PBEsol gives Bi6Ca3HfZr2 (space group C2/m) a D(E) averaged from about 0.4 eV below to about 0.4 eV above EF of 0.328 states/eV per atom, a highest phonon frequency at q = 0 for the cell used in the calculation of 183.0 cm⁻¹ and an E_mix (ref. CaZrBi2 and CaHfBi2, both R-3m) of -0.105 meV atom⁻¹.

HSE12 gives AlBa2O6Ru (space group Fm-3m) (under +4.5% shear between [110] and [001]) (remark: not the ground state) a lowest zone-center optical phonon frequency (negative if imaginary) of 135.0 cm⁻¹.

vdW-DF gives SrZnO2 (space group R-3m) (+2% biaxial strain in the (10-10) plane, other dimensions held) an energy difference ΔE with respect to the unstrained lattice of 8.369 meV atom⁻¹ and a mean in-plane normal stress in the tension-positive convention of 3.203 GPa.

HSE06 gives ClI4K5 (space group Immm) a calculated electronic band gap of 4.90 eV.

AM05 gives molybdenum mononitride (MoN) (space group P63/mmc) (+1.5% strain along [0001], no Poisson relaxation) a calculated electronic band gap of 0.00 eV. In the lab, unstrained MoN (hexagonal, ordered, P63mc) shows a band gap of 0 eV (a metal, no gap).

GFN1-xTB (tight binding) gives AlIn3NP3 (space group Cm) (under +1.2% shear between [100] and [010]) (remark: without LO-TO splitting) a highest optical phonon frequency at Γ of 525 cm⁻¹.

SevenNet-l3i5 (machine-learned potential) gives CuNi3Sn2 (space group P6/mmm) a mean atomic volume of 16.5 Å³ per atom.

PBEsol+SOC predicts that lithium aluminum selenide (LiAlSe2) (space group P-4m2) (remark: doubtful) has a hole effective mass (harmonic mean over directions) of 0.557 m0.

r²SCAN+rVV10 gives AuBr4Tl (space group C2/m) (remark: without LO-TO splitting) a highest optical phonon frequency at Γ of 243 cm⁻¹.

r2SCAN predicts that CsF5RbSb (space group Amm2) (under biaxial strain of +1.6% in the (100) plane, other dimensions fixed) (remark: doubtful: two programs disagree under PBEsol) has a shortest Rb nearest-neighbour distance of 2.802 Å.

HSE06 predicts that O8SSeTe2 (space group Cm) has a formation energy of -0.89 eV/atom.

TM gives AlAsBi3Ga3 (space group Pm) (remark: doubtful: it includes the strain energy of another functional's geometry) a formation energy of 0.07 eV/atom.